| Compound | Space group | Case | Functional | Remark | Result |
|---|---|---|---|---|---|
| the gas-phase ion-pair formation e⁻ + tBuOH → OtBu⁺ (rearranged) + H⁻ + e⁻ | - | parent molecule: tert-butanol | PBE0-D3(BJ)//ωB97X-D3(BJ) | not checked against measurements | thermochemical threshold energy at 0 K 9.61 eV |
| clean (100) surface of TiN | - | reaction RuCp2 → C10H9Ru* + H* (by C-H scission, on the surface's metal atoms; RuCp2 = bis(cyclopentadienyl)ruthenium) at a full inhibitor layer of 3-hexyne (bound by hexyne → C6H9* + ½ H2; 2.8 per nm²), 1.78 nm² supercell | r²SCAN+rVV10 | not checked against measurements | reaction energy (from the separated reactants to the adsorbed products) 1.48 eV |
| interstitial H near the interface of amorphous HfO2 on amorphous In3GaZn2O8 | - | 0.2 Å into the amorphous HfO2 from interface 1, bonded to 1 O at charge +1, bonded to 1 In + 1 Zn at charge -1 | TASK | one site in one model; the same calculation in HSE06 missed its lab check | transition level above valence band of amorphous In3GaZn2O8 (+1/-1) 2.02 eV |
| AuAl2 | Fm-3m | glide on (111) with slip vector 1/2[1-10], short-spacing cut, adjacent atomic layers separated by 0.87 Å | r2SCAN | not checked against measurements | unstable stacking fault energy (relaxed only along the normal) 2106 mJ/m²; fraction of the slip at the energy's maximum (relaxed only along the normal) 0.47; greatest restoring stress (relaxed only along the normal) 21.32 GPa |
| gas-phase oxidative addition RhCp + CH3OH → RhH(CH3O)Cp | - | - | transition-state theory with Eckart tunneling on r²SCAN-D4//ωB97X-D3(BJ) | the same calculation in ωB97M-V missed its lab check on rates; needs a change of spin, so may be far slower; may be far slower at low pressure | log10 of the rate constant in cm³ molecule⁻¹ s⁻¹ (100 °C, singlet path, high-pressure limit) -9.8; log10 of the rate constant in cm³ molecule⁻¹ s⁻¹ (200 °C, singlet path, high-pressure limit) -10.6; log10 of the rate constant in cm³ molecule⁻¹ s⁻¹ (300 °C, singlet path, high-pressure limit) -11.3; log10 of the rate constant in cm³ molecule⁻¹ s⁻¹ (400 °C, singlet path, high-pressure limit) -11.7 |
| gaseous ReCl5 | - | name: rhenium pentachloride | ωB97M-V//ωB97X-D3(BJ) | not checked against measurements; far from the other functionals | vertical ionization energy 9.69 eV; anion vertical detachment energy 4.66 eV |
| a-InGaZnO (In:Ga:Zn = 1:1:2) | - | O atom (bonded to 1 In and 3 Zn; 3.26 Å from the defect) at an O vacancy holding one H (charge -1; as H on metal; the missing O was bonded to 1 In, 1 Ga and 2 Zn; nearest metals In at 1.7 Å, In at 2.1 Å, Zn at 2.2 Å, Ga at 2.7 Å and Zn at 3.2 Å) | LAK on r²SCAN geometries | such values missed their lab check; a learned potential made the glass; metals trap two of the electrons, and in HSE06 such forms are almost never as stable as charge +1; includes a lasting rearrangement of the glass | quadrupole coupling C_Q of ¹⁷O -0.90 MHz |
| Al | Fm-3m | Ti_Al-H_i pair, 108-site supercell, pair separation 4.32 Å, 1 common host neighbor, H coordinated by 4 Al | r2SCAN | - | change in the relaxation volume on pairing 0.0 Å³; largest displacement of a host atom 0.14 Å; Bader charge of Ti 0.91 e; shortest Ti-Al distance 2.74 Å; displacement of Ti off the lattice site 0.02 Å; Bader charge of H -1.16 e |
| O vacancy in the vicinity of the a-InGaZn4O7/a-HfO2 interface | - | mixed Ga/Zn coordination (1 Ga, 3 Zn), 2.7 Å inside a-InGaZn4O7 from interface 1 | HSE06 | one site in one model | net spin moment (charge state +1) 1 μB; shortest distance across the vacancy, Zn-Zn (charge state +1) 2.64 Å; largest Hirshfeld spin of one atom, on Zn (charge state +1) 0.20 μB |
| bare (110) face of tungsten | - | bis(ethylcyclopentadienyl)ruthenium adsorbed on a full inhibitor layer of 3-hexyne (bound by hexyne → C6H9* + ½ H2; 3.4 per nm²), 1.48 nm² supercell | r²SCAN+rVV10 | - | shortest distance from the molecule's H to an inhibitor's H 2.18 Å; height of the precursor's Ru above the undisturbed layer's top heavy atom 3.2 Å; net Bader charge of the adsorbed molecule 0.01 e |
| Al-for-Si substitution at the β-Si3N4(0001)/Si-terminated CoSi2(111) CSL interface | - | solute at the most open of the Si sites, 0.49 nm² of interface per solute, matching 4:1 surface unit cells, rotated 0°, Si3N4 at -1.2% and -1.2% strain | r2SCAN | not checked against measurements; an idealized interface, with no sites tried inside the Si3N4 | segregation energy from a substitutional site in bulk CoSi2 (negative if bound) -0.05 eV |
| TaCl4_ads → TaCl3_ads + Cl_ads on silicon-terminated TaSi2(10-12) | - | - | harmonic transition-state theory on optB88-vdW//rev-vdW-DF2 | the same calculation in rev-vdW-DF2 missed its lab check on barriers | log10 of the forward rate constant in s⁻¹ (200 °C) 12.5; log10 of the forward rate constant in s⁻¹ (300 °C) 12.5; log10 of the forward rate constant in s⁻¹ (400 °C) 12.5 |